First-principles data

optB86b-vdW run on triclinic SrCaZn2As3 (P-1, #2), neutral calcium antisite on the strontium site (Ca_Sr), 28-atom cell, μ_i = μ_i(pure element) (remark: doubtful: it includes the strain energy of another functional's geometry) finished: formation energy = 0.2 eV
MS-PBEl run on cubic Mo3Rh (Pm-3n, #223) finished: density of states within about 0.4 eV of the Fermi level = 1.149 states/eV per atom
HISS run on tetragonal La2AgCu3Al4 (P-4m2, #115), neutral lanthanum antisite on the copper site (La_Cu) (4-fold site), periodic cell with 30 atoms finished: density of states within about 0.4 eV of the Fermi level = 0.393 states/eV per atom
DFT (PBEsol) run on CaPd4In2, (100) film, about 8 Å thick (on the ordered crystal's own axes) (remark: doubtful) finished: density of states within about 0.2 eV of the Fermi level = 0.481 states/eV per atom
HSEsol run on monoclinic CsMgTlTe2 (C2/m, #12), (010) surface, 7.0-Å-thick slab finished: calculated smallest direct gap = 2.347 eV
DFT (r2SCAN) run on rhombohedral CsRb2Au3SbAs (R3m, #160) finished: formation energy = -0.6 eV/atom
TM run on Rh4NiZnIn2 (P4/mmm), Sn substituting for In (site 2 of 2), 25% Sn finished: density of states within about 0.4 eV of the Fermi level = 0.588 states/eV per atom, spin polarisation near the Fermi level = -45.06 %, net spin moment of the cell = 3.664 μB, largest spin moment on one atom = 0.973 μB
DFT (PBEsol) run on rhombohedral PbSnSSe (R3m, #160), (11-20) surface, 8.4-Å-thick slab (remark: doubtful: the cells may differ in a second way, such as a distortion that only some of them made, so their differences needn't come from the stated change) finished: ionization potential = 4.4 eV
DFT (PBEsol) run on tetragonal ZrFe4Al8 (I4/mmm, #139), neutral zirconium antisite on the iron site (Zr_Fe), periodic cell with 26 atoms finished: density of states within about 0.4 eV of the Fermi level = 0.579 states/eV per atom, spin polarisation near the Fermi level = -12.98 %, net spin moment of the cell = 6.47 μB, largest spin moment on one atom = 1.267 μB
DFT (PBEsol) run on cubic VCr2 (Fd-3m, #227) finished: calculated band gap = 0.0 eV
r²SCAN+D3(BJ) run on monoclinic AlICl6 (P21, #4), tellurium-for-chlorine substitution (Te_Cl) (site 6 of 6), 1/24 substitution finished: net spin moment of the cell = 1 μB, largest spin moment on one atom = 0.490 μB
DFT (PBEsol) run on Fr3As (P63/mmc), (0001) surface, 11.3 Å film finished: density of states within about 0.2 eV of the Fermi level = 0.722 states/eV per atom